DFT results

crystal  system  theory  remark  result
reaction Ir(cod)(Cp)* → Ir(cyclo[CCH2CH2CHCHCH2CH2CH])(Cp)* + H* on Ir(211) precovered with 7.7 CO per nm²  1.82 nm² cell, cod: 1,5-cyclooctadiene  harmonic transition-state theory on optB88-vdW//rev-vdW-DF2  the same calculation in rev-vdW-DF2 missed its lab check on clean surfaces' barriers; may be too fast, as any rise to the separated fragments isn't counted  log10 of the rate constant of the forward reaction in s⁻¹ at 200 °C 7.0; log10 of the rate constant of the forward reaction in s⁻¹ at 300 °C 8.1; log10 of the rate constant of the forward reaction in s⁻¹ at 400 °C 8.8
Si dangling bond back-bonded to two Si and one O near the Al2O3/Si(001) interface  0.6 Å into the Si from interface 2, the lower (001) face of Si against Al2O3, total charge 0, reaction: Si-F + H2O → Si-OH + HF  r2SCAN  one path at one site in one model; an end point may not be fully relaxed; the path dips below its end; not checked against measurements  energy of the transition state relative to the final state 0.55 eV; reaction energy 1.41 eV